## monoclinic ZrO₂, (Ge_Zr + Ga_Zr) complex, charge 0, spin 1/2, about C1 symmetry, nucleus: Zr with 7 O at 2.04 to 2.37 Å, 4.83 Å from the atom with the most spin
r²SCAN on HSE06 geometries results
remark: a lower, rearranged state exists; the isotropic part lacks core polarization; in a test radical the isotropic part was over 25% off the all-electron value
axial hyperfine parameter b of ⁹¹Zr (defined by A∥ = a + 2b): -0.27 MHz

## HfZrO4 (Pc), N on O's site next to W on Hf's site, polar orthorhombic phase, Hf and Zr in alternate (001) planes, charge -1, spin 1, on the O site with 2 Hf and 2 Zr at a mean 2.19 Å, about C1 symmetry, nucleus: Zr with 6 O at 2.11 to 2.33 Å and 1 N at 2.18 Å, 3.35 Å from the atom with the most spin
HSE06 results
remark: hardly checked against measurements for such a metal; the isotropic part lacks core polarization
axial hyperfine parameter b of ⁹¹Zr (defined by A∥ = a + 2b): -0.69 MHz